formula; symmetry; system; functional; remark; result
amorphous InGaO_x (In/Ga = 1/1); -; O atom (bonded to 3 In and 1 Ga at 1.85 to 2.49 Å), pristine structure from quench run 5; HSE06 on r2SCAN geometries; "such values missed their lab check; a learned potential made the glass"; NQCC C_Q for ¹⁷O 3.89 MHz
bixbyite In2O3; Ia-3; O vacancy complexed with a Mg atom occupying an In lattice site (V(O)–Mg(In)), In site with 6 O ligands, mean bond length 2.19 Å, net spin moment 1 μB when the charge is +2 and 0 μB when it is +1, metastable geometry at charge +1; DD-r2SCAN; "the host also self-traps holes; such values missed their lab check"; Franck-Condon photoionization energy for hole release from charge +2 2.17 eV